Simulation summary

W at the [001] Σ13 (510) symmetric tilt grain boundary in bcc Mo, one solute atom per 0.76 nm² / RPBE (remark: only its sign in r2SCAN was checked against measurements) / Rice-Wang change in the work of separation per solute atom (negative if embrittling) (solute at its most stable site on either fracture surface): -0.03 eV